DFT results

Compound & Space group & Case & Functional & Remark & Result \\
\hline
Ca$_{2}$PtPdSn$_{4}$ & Amm2 & neutral Pd monovacancy, 32-atom supercell & HISS & - & average DOS within approximately ±0.4 eV of the Fermi level 0.283 states/eV per atom \\
La$_{2}$PdZn & P2$_{1}$/m & Mg atom occupying a Zn lattice site, 1/8 substitution & r²SCAN & - & average DOS within approximately ±0.4 eV of the Fermi level 0.911 states/eV per atom \\
Ta$_{2}$RuPt & I4/mmm & Fe atom occupying a Ru lattice site, 1/8 substitution & GGA-PBEsol & - & average DOS within approximately ±0.4 eV of the Fermi level 0.742 states/eV per atom \\
Sn$_{3}$Si$_{2}$ & Cm & neutral Sn monovacancy (site 1 of 6), 30-atom supercell & r2SCAN+SOC & - & average DOS within approximately ±0.4 eV of the Fermi level 0.222 states/eV per atom \\
Sr$_{4}$PSe$_{2}$ & Cmcm & S atom occupying a P lattice site, 1/6 substitution & r²SCAN & - & average DOS within approximately ±0.4 eV of the Fermi level 0.420 states/eV per atom \\
AgAu5Cu & Imm2 & - & HSE06 & - & average DOS within approximately ±0.4 eV of the Fermi level 0.224 states/eV per atom \\
Sr$_{6}$Ga$_{5}$N & R$\bar{3}$c & neutral Sr monovacancy, 24-atom supercell & HISS & - & average DOS within approximately ±0.4 eV of the Fermi level 0.316 states/eV per atom \\
ZrTi$_{2}$PdO & I4/mcm & Cl atom occupying an O lattice site, 1/6 substitution & GGA-PBEsol & - & average DOS within approximately ±0.4 eV of the Fermi level 0.838 states/eV per atom \\
2H-NbSe$_{2}$ & - & - & r2SCAN+D3(BJ)-ATM & - & average DOS within approximately ±0.4 eV of the Fermi level 0.706 states/eV per atom \\
Sr6Mg2N & Fm-3m & - & OFR2 & - & average DOS within approximately ±0.4 eV of the Fermi level 0.944 states/eV per atom \\
D022 NbAl$_{3}$ & - & Rh atom occupying a Nb lattice site, 1/9 substitution & r²SCAN & - & average DOS within approximately ±0.4 eV of the Fermi level 0.172 states/eV per atom \\
Hf$_{3}$TaS$_{2}$TeSe$_{5}$ & Pm & - & rVV10 & - & average DOS within approximately ±0.4 eV of the Fermi level 0.347 states/eV per atom; G$_{VRH}$ 22.58 GPa; aggregate Young's modulus Y (VRH) 55.45 GPa; maximum phonon frequency at Γ (simulation cell) 289.3 cm^-1; enthalpy of mixing ΔH$_{mix}$ from the P2/m end members Hf$_{3}$TaS$_{2}$Se$_{6}$ and Hf$_{3}$TaS$_{2}$Te$_{6}$ 10.15 meV/atom; Poisson's ratio ν$_{H}$ in the Hill approximation 0.228 \\
SrIrSi$_{2}$Ge & Fmm2 & - & r²SCAN & - & average DOS within approximately ±0.4 eV of the Fermi level 0.357 states/eV per atom; enthalpy of mixing ΔH$_{mix}$ from the I4mm end members SrIrGe$_{3}$ and SrIrSi$_{3}$ -10.02 meV/atom \\
NiSiP$_{2}$ & P$\bar{4}$m2 & neutral P-on-Ni antisite defect, 32-atom supercell & SOGGA & - & average DOS within approximately ±0.4 eV of the Fermi level 0.344 states/eV per atom \\
Mg$_{4}$LaY & F$\bar{4}$3m & In atom occupying a Mg lattice site, 1/32 substitution & HSE06 & - & average DOS within approximately ±0.4 eV of the Fermi level 0.797 states/eV per atom \\
Hf$_{12}$TiAl$_{3}$ & P4/mmm & - & GGA-PBEsol & - & average DOS within approximately ±0.4 eV of the Fermi level 0.982 states/eV per atom \\
NbVMoSi & Ama2 & - & r2SCAN+SOC & - & average DOS within approximately ±0.4 eV of the Fermi level 0.694 states/eV per atom \\
ZrTi3Zn8 & P3m1 & - & GGA-PBEsol & - & average DOS within approximately ±0.4 eV of the Fermi level 0.716 states/eV per atom; spin polarization P close to the Fermi level -12.30 %; largest local magnetic moment (spin contribution) 1.095 μB \\
Fe2GaAl & Fm-3m & neutral Al-on-Ga antisite, 32-atom cell & SCAN+rVV10 & doubtful: the cells may be in different spin or electronic states, so their differences needn't come from the stated change & average DOS within approximately ±0.4 eV of the Fermi level 0.549 states/eV per atom; spin polarization P close to the Fermi level -41.00 %; net μ$_{spin}$ per cell 11.21 μB; largest local magnetic moment (spin contribution) 1.645 μB \\
fcc Ir & Fm-3m & - & vdW-DF-cx & - & average DOS within approximately ±0.4 eV of the Fermi level 0.919 states/eV per atom \\
Sc5Pt4Ga & P4/mmm & neutral Pt-on-Sc antisite (next to 8 Pt and 6 Sc), 40-atom cell & r²SCAN & - & average DOS within approximately ±0.4 eV of the Fermi level 0.507 states/eV per atom \\
MgRuSi4 & Fmmm & neutral Mg vacancy, 24-atom cell & MN12-L & - & average DOS within approximately ±0.4 eV of the Fermi level 0.214 states/eV per atom \\
Sr$_{2}$TiOsO$_{6}$ & Fm$\bar{3}$m & neutral Os monovacancy, 40-atom supercell & r²SCAN & - & average DOS within approximately ±0.4 eV of the Fermi level 0.457 states/eV per atom \\
V$_{6}$MoAl & Pm$\bar{3}$ & Sn atom occupying an Al lattice site, 1/4 substitution & rev-vdW-DF2 & - & average DOS within approximately ±0.4 eV of the Fermi level 1.071 states/eV per atom \\